Calculated properties

We ran rev-vdW-DF2 on an ordered monolayer of the alcohol C8H18O (R-OH → RO* + H*, R = octyl, H* on a surface anion) on clean (001) surface of monoclinic HfO2 (packing density 3.79 molecules/nm², 1 per supercell) (remark: this kind of calculation missed its lab check) and found that its monolayer thickness (from the uncoated surface's top atom to the molecules', not counting H) is 7.5 Å.
When an ordered monolayer of the alkyne C6H10 (R-C≡CH → RCC* + ½ H2, R = butyl) on bare Cu(100) (5.26 molecules per nm², 2 per cell) is calculated with rev-vdW-DF2 (remark: this kind of calculation missed its lab check), the monolayer thickness (from the uncoated surface's top atom to the molecules', not counting H) is 6.8 Å.